formula, theory, remark, result
a-La0.8Ta0.2O1.7/Si heterojunction, dielectric-dependent PBE0, a learned potential made the glass; this method failed its lab check, theoretical energy gap of the insulator 5.488 eV
orthorhombic LiB3O5 (100) covered by tetragonal GeO2 (100), r2SCAN+rVV10, -, work of interfacial separation 1.15 J m⁻²; d_min (film–substrate) 1.47 Å; interface dipole Δ 0.89 eV